Computed values

compound  space group  expt.  method  result
montebrasite (LiAl(PO4)(OH))  -  density 3 g/cm³ (montebrasite, calculated from X-ray cell)  r2SCAN meta-GGA  density ρ 3.02 g/cm3; energy above the lowest-energy combination of other phases -22 meV atom⁻¹; atomisation energy per atom 5.34 eV per atom
tetragonal Th3Ti2N6  I4/mmm  -  r2SCAN meta-GGA  density ρ 9.51 g/cm3; energy above the lowest-energy combination of other phases 60 meV atom⁻¹; atomisation energy per atom 6.90 eV per atom; Fermi-level density of states 0.28 per eV per atom
MAX-phase Ti2GeC  -  density 5.64 g/cm³ (H-phase, hexagonal, X-ray)  r2SCAN meta-GGA  density ρ 5.63 g/cm3; energy above the lowest-energy combination of other phases -9 meV atom⁻¹; atomisation energy per atom 6.10 eV per atom; Fermi-level density of states 0.39 per eV per atom
rhombohedral VCrC2  R-3m  -  r2SCAN meta-GGA  density ρ 5.93 g/cm3; energy above the lowest-energy combination of other phases 93 meV atom⁻¹; atomisation energy per atom 6.06 eV per atom; Fermi-level density of states 0.31 per eV per atom
orthorhombic BaAgSi  Immm  -  r2SCAN meta-GGA  density ρ 5.39 g/cm3; energy above the lowest-energy combination of other phases 68 meV atom⁻¹; atomisation energy per atom 3.57 eV per atom; Fermi-level density of states 0.57 per eV per atom
hexagonal SmRh2  P6/mmm  -  DFT (PBE)  density ρ 9.51 g/cm3; Fermi-level density of states 1.78 per eV per atom
monoclinic HfSnO4  P2/c  -  r2SCAN meta-GGA  density ρ 8.27 g/cm3; energy above the lowest-energy combination of other phases 29 meV atom⁻¹; atomisation energy per atom 6.30 eV per atom
rhombohedral KGeCl3  R-3  -  r²SCAN+rVV10  density ρ 2.42 g/cm3; energy above the lowest-energy combination of other phases 70 meV atom⁻¹; atomisation energy per atom 3.26 eV per atom
monoclinic W2CoNiSi2  P21/m  -  r2SCAN meta-GGA  density ρ 12.44 g/cm3; energy above the lowest-energy combination of other phases 14 meV atom⁻¹; atomisation energy per atom 6.16 eV per atom; Fermi-level density of states 0.42 per eV per atom
KCl3  P4/mmm  -  r2SCAN meta-GGA  density ρ 1.88 g/cm3; atomisation energy per atom 2.33 eV per atom
orthorhombic Th2ONTe2  Immm  -  r2SCAN meta-GGA  density ρ 8.73 g/cm3; energy above the lowest-energy combination of other phases 35 meV atom⁻¹; atomisation energy per atom 6.29 eV per atom
hexagonal Zr5Sb3P  P63/mcm  -  r2SCAN meta-GGA  density ρ 7.49 g/cm3; energy above the lowest-energy combination of other phases 19 meV atom⁻¹; atomisation energy per atom 5.40 eV per atom; Fermi-level density of states 0.66 per eV per atom
tetragonal Zr2Ir2In  P4/mbm  -  r2SCAN meta-GGA  density ρ 11.94 g/cm3; energy above the lowest-energy combination of other phases 13 meV atom⁻¹; atomisation energy per atom 6.42 eV per atom; Fermi-level density of states 0.51 per eV per atom
cubic CsFeSiO4  F-43m  -  r²SCAN+U  density ρ 3.60 g/cm3
orthorhombic Ba3O2Cl2  Pnma  -  r²SCAN+rVV10  density ρ 4.06 g/cm3; atomisation energy per atom 5.00 eV per atom
cubic ScMgPt2  Fm-3m  -  DFT (PBE)  density ρ 11.19 g/cm3; energy above the lowest-energy combination of other phases -21 meV atom⁻¹; atomisation energy per atom 5.23 eV per atom; Fermi-level density of states 0.54 per eV per atom